First-principles data

compound, symmetry, functional, strongest infrared line [cm-1], strongest infrared line's intensity [km/mol], total infrared intensity [km/mol], highest polar longitudinal frequency [cm-1]
Ga2Te3, Cc, r2SCAN+rVV10 and r2SCAN, 180, 151, 804, 242